C₇H₅N₃O₂ (No. 2) | r2SCAN+rVV10 shifted to the HSE06 gap | refractive index at long wavelengths: 1.86 | electronic permittivity: 3.48 | refractive index at 589 nm: 1.94 | birefringence at long wavelengths: 0.711 | birefringence at 589 nm: 0.809 | Abbe number: 15
Zr₂ICl₅ (No. 38) | r2SCAN+rVV10 shifted to the HSE06 gap | refractive index at long wavelengths: 2.90 | electronic permittivity: 8.39 | birefringence at long wavelengths: 2.274 | birefringence at 589 nm: 1.395 | onset of direct absorption at 1 per μm: 1.19 eV | calculated onset above band gap: 0.23 eV
RbTaWO₆ (No. 74) | r2SCAN shifted to the HSE06 gap | refractive index at long wavelengths: 2.09 | electronic permittivity: 4.39 | refractive index at 589 nm: 2.17 | birefringence at long wavelengths: 0.013 | birefringence at 589 nm: 0.011 | Abbe number: 19
InCrI₆ (No. 5) | r2SCAN+U+rVV10 shifted to the HSE06 gap | refractive index at long wavelengths: 2.38 | electronic permittivity: 5.68 | refractive index at 589 nm: 2.78 | birefringence at long wavelengths: 0.082 | birefringence at 589 nm: 0.139 | onset of direct absorption at 1 per μm: 2.20 eV
CsRb₃Au₂P₂ (No. 6) | r2SCAN+rVV10 shifted to the HSE06 gap | refractive index at long wavelengths: 2.56 | electronic permittivity: 6.57 | refractive index at 589 nm: 3.14 | birefringence at long wavelengths: 0.500 | birefringence at 589 nm: 0.981 | onset of direct absorption at 1 per μm: 1.74 eV
C2H8NCl (P21/m) | r2SCAN+rVV10 shifted to the HSE06 gap | refractive index at long wavelengths: 1.61 | electronic permittivity: 2.58 | refractive index at 589 nm: 1.62 | birefringence at long wavelengths: 0.045 | birefringence at 589 nm: 0.048 | Abbe number: 59
NaHg2MnCl8 (P-1) | r2SCAN+U+rVV10 shifted to the HSE06 gap | refractive index at long wavelengths: 1.97 | electronic permittivity: 3.89 | refractive index at 589 nm: 2.14 | birefringence at long wavelengths: 0.209 | birefringence at 589 nm: 0.272 | onset of direct absorption at 1 per μm: 2.15 eV
Ba2BiGaO6 (R-3m) | r2SCAN shifted to the HSE06 gap | refractive index at long wavelengths: 2.09 | electronic permittivity: 4.37 | refractive index at 589 nm: 2.20 | birefringence at long wavelengths: 0.007 | birefringence at 589 nm: 0.009 | onset of direct absorption at 1 per μm: 2.59 eV